{"compound": "La3PtGa10", "space_group": "No. 47", "method": "DFT-r2SCAN", "absorption of a small sphere in water (400 to 700 nm) [μm²/μm³]": 13, "absorption of a small sphere in water (700 to 1350 nm) [μm²/μm³]": 4.3}
{"compound": "RbTlGeOSeS", "space_group": "No. 12", "method": "r²SCAN+rVV10", "distance to the next valence band [eV]": 0.01}
{"compound": "Hf3Cu4Sn2", "space_group": "No. 189", "method": "DFT-r2SCAN", "shear modulus [GPa]": 64.5, "Young's modulus [GPa]": 167, "Poisson ratio": 0.29, "density [g/cm³]": 11, "hydrostatic bulk modulus [GPa]": 134, "universal anisotropy index": 0.27}
{"compound": "MnFe2Se4", "space_group": "No. 12", "method": "DFT-r2SCAN", "field gradient Vzz (Mn) [×10²¹ V/m²]": 3.56, "field gradient's asymmetry (Mn)": 0.42, "quadrupole coupling size (Mn) [MHz]": 28.4, "highest NQR line (Mn) [MHz]": 8.26, "field gradient Vzz (Fe) [×10²¹ V/m²]": -1.69, "field gradient's asymmetry (Fe)": 0.56}